Formula; Symmetry; Functional; Directionally averaged hole effective mass (harmonic mean) [m0]
trigonal MgZnO2; P3m1; r2SCAN+D4; 1.280